DFT results

Antisite Al on the Au sublattice in AlAu (space group No. 11) (the 2e Au site whose nearest neighbor is Al at 2.61 Å, cell with β = 92°) was studied in PBEsol + dilute-defect thermodynamics (remark: not checked against measurements), where its effective formation energy at low temperature (stoichiometric crystal) equals 0.98 eV.
Within r²SCAN, an O atom (bonded to 2 In, 1 Ga and 1 Zn at 1.85 to 2.52 Å) in non-crystalline InGaZnO4 formed by cooling at 3 kelvin per picosecond (defect-free, quenched sample 8) (remark: such values missed their lab check; a learned potential made the glass) is found to have a quadrupole coupling C_Q of ¹⁷O of 3.21 MHz and a field-gradient asymmetry η of 0.33.
Within rev-vdW-DF2, an ordered monolayer of the amine C8H19N (R-NH2 → RNH2*, R = octyl) on pristine Cu(100) (remark: this kind of calculation missed its lab check; at one density or more, not every molecule is bonded to the surface) is found to have a packing density with the lowest energy per molecule (out of 3.94, 4.51 and 5.26) of 3.94 molecules/nm².
A Zn atom (bonded to 3 O; to 4 O without the defect; 2.50 Å from the defect) at interstitial H (charge -1; as a hydroxyl; nearest metals Ga at 2.3 Å, Zn at 2.5 Å, Zn at 2.5 Å, Zn at 2.5 Å and Ga at 2.6 Å) in amorphous indium gallium zinc oxide with an atomic ratio of In:Ga:Zn = 4:2:3 was studied in LAK on r2SCAN geometries (remark: such values missed their lab check; a learned potential made the glass; it may ionize in a larger cell; metals trap two of the electrons, and in HSE06 such forms are almost never as stable as charge +1; the sign means little, as η is near 1), where its quadrupole coupling C_Q of ⁶⁷Zn equals -13.1 MHz.
Within B2GP-PLYP-D3(BJ)//ωB97X-D3(BJ), the gas-phase dissociative electron attachment e⁻ + AlH2(iPr) → AlH2 + iPr⁻ (remark: not checked against measurements) is found to have a thermochemical threshold energy at 0 K of 3.31 eV.
Within scalar-relativistic ωB97M-V, a free pair of neutral oxygen and technetium atoms (lowest electronic state found, relative to the separate atoms) (remark: not checked against measurements) is found to have an interaction energy (0.45 Å apart) of 938.3 eV, an interaction energy (0.5 Å apart) of 696.7 eV, an interaction energy (0.6 Å apart) of 385.7 eV, an interaction energy (0.7 Å apart) of 209.0 eV, an interaction energy (0.8 Å apart) of 113.0 eV and an interaction energy (0.9 Å apart) of 61.04 eV.
Within ωB97M-V//r2SCAN+rVV10, the reaction ZrBr* + F* + HBr(g) → ZrBr2* + HF(g) at a top Zr atom (originally bonded to already come out onto the surface, 6.4 Å from its site, and has 6 F) on m-ZrO2(-111) fluorinated to 18.0 F per nm² (in a rebuilt form of the surface, 1.33 nm² cell) (remark: not checked against measurements; a state may be metastable; the surface has many rebuilt forms, and lower ones may exist; the surface is metastable, as it has a lower form) is found to have a reaction energy of the ligand's uptake of 0.26 eV.
The reaction P-O + H2O → P-OH + H-O of one molecule with one P-O bond in PSG with a cation fraction P/(P + Si) of 1/9 (model Si32P4O74) (mean over 3 typical bonds) was studied in PBE0-D3(BJ) on r2SCAN+rVV10 geometries (remark: the same calculation in r2SCAN+rVV10 missed its lab check on reaction energies; the glass is a bond-switching model), where its reaction energy (from the free gas and the empty glass, negative if favourable) equals 0.21 eV.